Simulation summary

HSE predicts that BaAl2S4 in I422 has a cell volume per atom of 25.7 Å^3/atom.

GGA-PBEsol gives dihafnium sulfide in P63/mmc, #194 (-1.6% uniaxial strain along [1-100]) a cell volume per atom of 18.7 Å^3/atom.

r²SCAN gives Hg4Mg2PbTe7 in R3m, #160 a cell volume per atom of 36.6 Å^3/atom.

GGA-PBEsol gives HgSSeZn in R3m, #160 a cell volume per atom of 23.9 Å^3/atom.

MACE-MPA-0 (machine-learned potential) predicts that Pd5Sn2 in P4/mmm, #123 has a cell volume per atom of 17.9 Å^3/atom.

PET-OMat-S (machine-learned potential) predicts that AlOs8 in I4/mmm, #139 has a cell volume per atom of 14.7 Å^3/atom.

HSE gives ReRu3 in P63/mmc, #194 a cell volume per atom of 13.5 Å^3/atom.

MACE-MPA-0 (machine-learned potential) gives In5Ru6Sn in Cmmm, #65 (-1% biaxial strain in the (001) plane) a cell volume per atom of 16.8 Å^3/atom.

r²SCAN gives Fe6TlSn in P4/mmm (spins alternating (100) planes) (remark: doubtful) a cell volume per atom of 14.6 Å^3/atom.

MACE-MPA-0 (machine-learned potential) predicts that V6CrGe in Pm-3 (+2.4% uniaxial strain along [001]) has a cell volume per atom of 13.1 Å^3/atom.

r²SCAN gives NiPtPdSi3 in P4mm (at 20 GPa) a cell volume per atom of 12.0 Å^3/atom.

GGA-PBEsol gives Ir2Si2Sr in I4/mmm, #139 (+3% uniaxial strain along [100]) a cell volume per atom of 17.7 Å^3/atom.

PET-MAD-S 1.6+D3(BJ) (machine-learned potential) gives AsPSnZn in I212121, #24 (+3.6% uniaxial strain along [100]) a cell volume per atom of 23.8 Å^3/atom.

AM05 predicts that hexagonal strontium nickelate (+2.4% biaxial strain in the (11-20) plane) has a cell volume per atom of 12.2 Å^3/atom.

mBEEF predicts that WPt6Ga in P4/mmm has a cell volume per atom of 14.6 Å^3/atom.

GGA-PBEsol predicts that HfTi2Zn2Al2 in C2/m (+2.25% biaxial strain in the (001) plane) has a cell volume per atom of 16.4 Å^3/atom.